Computed values

calcium iron silicide CaFe₂Si₂ (Fmmm) / HSE06 / density of states N(E) averaged over approximately EF ± 0.4 eV 0.401 states/eV per atom / spin polarization near EF -18.29 % / largest single-site spin moment (m_max) 3.041 Bohr magnetons